Calculated properties

rev-vdW-DF2 gives the reaction MoH(Cp)* → Mo(Cp)* + H* on Mo(110) a Mo–H distance in the transition state, breaking bond of 2.90 angstrom, a magnitude of the imaginary vibrational wavenumber at the saddle point, slab kept rigid of 621 cm⁻¹, a net Bader charge of the adsorbate at the transition state of -1.52 e and a zero-point energy correction to the forward activation energy of -0.04 eV.
rev-vdW-DF2 gives the reaction MoH2Cp2* → MoHCp2* + H* on Si-terminated hexagonal MoSi2(10-11) a Mo–H distance in the transition state, breaking bond of 2.25 angstrom, a magnitude of the imaginary vibrational wavenumber at the saddle point, slab kept rigid of 95 cm⁻¹, a net Bader charge of the adsorbate at the transition state of 0.07 e and a zero-point energy correction to the forward activation energy of -0.03 eV.
rev-vdW-DF2 gives the reaction MoH2(Cp)* → MoH(Cp)* + H* on Mo/N-terminated β-Mo2N(001) a Mo–H distance in the transition state, breaking bond of 3.20 angstrom, a magnitude of the imaginary vibrational wavenumber at the saddle point, slab kept rigid of 387 cm⁻¹, a net Bader charge of the adsorbate at the transition state of -0.56 e and a zero-point energy correction to the forward activation energy of -0.07 eV.